crystal; symmetry; system; method; remark; result
W₅V₄ (010) surface; No. 12; 6.5 Å film; HSE03; -; calculated band gap 0.00 eV
Al₃Ga₂As₂Sb₃; No. 160; -; PET-OMAD-S+D3(BJ) (machine-learned potential); without LO-TO splitting; highest zone-center phonon frequency 366 cm⁻¹
rock-salt plutonium monoantimonide (110) surface; -; 10.9 Å film; DFT (r2SCAN); doubtful: the cell isn't fully relaxed; "density of states within about 0.2 eV of the Fermi level 1.715 states/eV per atom; spin polarisation near the Fermi level 90.32 %; largest spin moment on one atom 5.087 μB"
Zn₄CaSi₃; No. 123; arsenic incorporated on the silicon sublattice (5-fold site), 16.7% As; hybrid DFT (HSE06); -; density of states within about 0.4 eV of the Fermi level 0.159 states/eV per atom